Computed values

Formula  Case  Method  Surface energy per unit area [J/m2]
LuVO3 perovskite  (001) facet, t_film = 7.7 Å  DFT-PBEsol  1.59